| compound | symmetry | case | theory | remark | static dielectric constant | measured |
|---|---|---|---|---|---|---|
| ScSbSe3 | P21/m, #11 | - | DFT-PBEsol | doubtful | 40.6 | - |
| HfCdCu2Se2Te2 | Fmm2, #42 | - | DFT (r2SCAN) | doubtful | 12.0 | - |
| M'-yttrium tantalate | - | +1% biaxial strain in the (100) plane | DFT (r2SCAN) | - | 16.4 | - |
| Ag2CuC3N3S3 | Cm, #8 | +2.4% biaxial strain in the (001) plane | DFT-PBEsol | - | 6.2 | - |
| wurtzite BeO | P63mc | +2% biaxial strain in the (10-10) plane | DFT (LDA) | - | 7.2 | unstrained BeO (P63mc): static permittivity 6.7 (ceramic) |
| Ba3SrZn4O8 | Pm | - | DFT (r2SCAN) | - | 18.2 | - |
| Ba4As2HBr | R-3m, #166 | - | DFT-PBEsol | doubtful | 19.4 | - |
| Al4GaP5 | I-4, #82 | -0.5% biaxial strain in the (110) plane | DFT (r2SCAN) | - | 9.8 | - |
| Y4Se5S | P-1, #2 | - | DFT-PBEsol | - | 18.8 | - |
| Cu3InY2O6 | C2/m, #12 | at 12 GPa | DFT-PBEsol | - | 10.3 | - |
| Mg2NaRbAs2 | P4mm, #99 | - | r²SCAN+D4 | - | 12.7 | - |
| orthorhombic yttrium orthoaluminate | - | -0.8% biaxial strain in the (001) plane | DFT (r2SCAN) | - | 16.6 | unstrained YAlO3 (Pnma): static permittivity 16 (298 K) |
| Y2In2AlN5 | R-3m | +3% shear strain between [0001] and [11-20] | DFT-PBEsol | - | 38.6 | - |
| Al3GaP2As2 | Amm2 | +0.8% uniaxial strain along [100] | r²SCAN+D3(BJ) | - | 10.4 | - |
| LaAgMo2O8 | I-4 | +1.5% biaxial strain in the (001) plane | DFT (r2SCAN) | - | 13.6 | - |
| cubic YOH | F-43m, #216 | - | DFT (r2SCAN) | - | 14.7 | - |
| KCs2At3 | P-3m1, #164 | on the lattice of Rb2KAt3 | DFT-PBEsol | - | 5.2 | - |
| Bi3Rb3Te2SSe3 | Cm, #8 | - | DFT (r2SCAN) | - | 44.1 | - |
| NbGaMg4O8 | F-43m, #216 | - | DFT-PBEsol | - | 9.0 | - |
| HfGeO4 | I41/amd | - | r²SCAN+D3(BJ) | - | 13.4 | - |
| Au2ThRb2Te4 | C2/m, #12 | on the lattice of K2ThAu2Te4 | DFT-PBEsol | doubtful | 12.9 | - |
| Ba3Sr4O7 | Immm | - | DFT-PBEsol | - | 53.6 | - |
| Ga3AlMg2O8 | R-3m, #166 | +1.5% shear strain between [11-20] and [1-100] | DFT (r2SCAN) | - | 9.2 | - |
| silver metavanadate | Cm, #8 | - | DFT-PBEsol | - | 9.2 | - |